{"formula": "PdSi", "sg": "Pnma", "case": "free-standing 0.45 nm diameter [100] nanowire, 6 atoms per repeat, as Pd3Si3", "xc": "r²SCAN", "remark": "partly reconstructed from the ideal cut", "average change in bond distances from the unrelaxed bulk cut to the optimized geometry [%]": -5.3, "maximum wire width measured from nucleus to nucleus [angstrom]": 3.5}
{"formula": "titanium mononitride", "sg": "Fm3̄m, cubic", "case": "unsupported nanowire of diameter 1.84 nm with its axis along [110], made, 84 atoms per repeat, as Ti42N42", "xc": "r²SCAN", "remark": "magnetic here, unlike the bulk, perhaps spuriously", "average change in bond distances from the unrelaxed bulk cut to the optimized geometry [%]": -0.9, "maximum wire width measured from nucleus to nucleus [angstrom]": 17.8}
{"formula": "Cu₂Al₃", "sg": "P3̄m1, trigonal", "case": "unsupported nanowire of diameter 1.22 nm with its axis along [0001], made, 40 atoms per repeat, as Al24Cu16", "xc": "r²SCAN", "average change in bond distances from the unrelaxed bulk cut to the optimized geometry [%]": -0.7, "maximum wire width measured from nucleus to nucleus [angstrom]": 11.4}
{"formula": "dinickel silicide", "sg": "Pnma, orthorhombic", "case": "unsupported nanowire of diameter 0.76 nm with its axis along [001], made, 30 atoms per repeat, as Ni20Si10", "xc": "r²SCAN", "remark": "magnetic here, unlike the bulk, perhaps spuriously", "average change in bond distances from the unrelaxed bulk cut to the optimized geometry [%]": -2.1, "maximum wire width measured from nucleus to nucleus [angstrom]": 6.8}